First-principles data

Crystal & Space group & System & Theory & Remark & Result \\
\hline
AgIn3As2Te2 & P-4m2 & - & HSE & - & cell volume per atom 31 Å3/atom \\
Sc3Pt7Si4 & C2/m & - & r²SCAN & - & magnetic moment per atom 0.0 Bohr magnetons per atom \\
V5P3N(10-12) slab & P6_3/mcm & - & r²SCAN & - & surface energy 1.5 J/m² \\
LiSO3Cl & C2/m & - & r²SCAN & - & cell volume per atom 17 Å3/atom \\
Fe4Co5Ge(110) slab & C2/m & - & r²SCAN & - & surface energy 2.6 J/m² \\
corundum-type In2O3 & R-3c & - & HSE & or more & minimum same-k energy spacing from the lowest conduction band to the next near the conduction band minimum in HSE06 3 eV \\
CaTiGeO5 & C2/c & As on Ge's site & the study of a defect in HSE06 (with r²SCAN's lattice and size correction) & - & donor ionisation energy EC − ED calculated with HSE06 0.46 eV; acceptor transition level of the defect above the valence band maximum (HSE06) 4.06 eV; distance of the deepest charge transition level from the closer band edge, calculated with HSE06 0.46 eV \\
YAu3 & Pmmn & - & r²SCAN & - & calculated density 14.23 g/cc; signed distance to the hull of all other phases (positive above) -27 meV/atom; cohesive energy 4.36 eV/atom; D(EF) 0.32 per eV per atom \\
Zr2NbB6(10-13) slab & P6/mmm & - & r²SCAN & - & r²SCAN adsorption energy E_ads of molecularly adsorbed H2 -0.37 eV \\
Ti3Si4 & Cmcm & - & r²SCAN & - & formation enthalpy -0.6 eV/atom \\
Sc2GeO5 & C2/c & - & r²SCAN & - & calculated density 4.04 g/cc; signed distance to the hull of all other phases (positive above) 44 meV/atom; cohesive energy 6.34 eV/atom \\
Co2VSe3 & P2_1/m & - & r²SCAN+rVV10 & - & cell volume per atom 19 Å3/atom \\